[DFT (PBEsol)] O substituting for N at the Σ7 (21-30) twin boundary in WC-type TaN, one solute atom per 0.90 nm² (remark: not checked against measurements; the cut leaves faces that lie above the crystal's plain ones): solute-induced change in the work of separation per solute atom in the Rice-Wang model, lowest-energy site on either fracture surface (negative = embrittling) = -0.87 eV
[r2SCAN meta-GGA] P substituting for Al at the coincidence interface of Al3Sc(111) with N-terminated wurtzite AlN(000-1), one solute atom per 1.16 nm², matched at 4:13 surface cells, rotated by 13.9°, AlN strained by 3.2% and 3.2% (remark: this method missed its lab check; an idealized interface, with no sites tried inside the AlN; the fracture surfaces are metastable; the conductor would break within itself first): solute-induced change in the work of separation per solute atom in the Rice-Wang model, solute on the Al3Sc side after fracture (negative = embrittling) = -1.03 eV, ΔW_sep/A, solute on the Al3Sc fracture surface = -0.14 J m⁻²
[RPBE] hcp Ru Σ13 (31-40)[0001] symmetric tilt grain boundary containing Mg, one solute atom per 0.83 nm² (remark: only its sign in r2SCAN was checked against measurements; the host has moments that may be an artifact): Rice-Wang embrittlement energy per solute atom, signed negative for embrittlers and positive for cohesion enhancers, solute not redistributed after cleavage = -0.62 eV
[r2SCAN meta-GGA] substitutional P on a Ti site at the C54 TiSi2(001)/N-terminated TiN(111) coincidence interface, one solute atom per 1.38 nm², matched at 7:19 surface cells, rotated by 4.2°, TiN strained by -3.1% and -3.6%, with a the shortest axis and c the longest (remark: this method missed its lab check; an idealized interface, with no sites tried inside the TiN; the fracture surfaces are metastable; the conductor would break within itself first): solute-induced change in the work of separation per solute atom in the Rice-Wang model, solute on the TiSi2 side after fracture (negative = embrittling) = -4.38 eV, ΔW_sep/A, solute on the TiSi2 fracture surface = -0.51 J m⁻²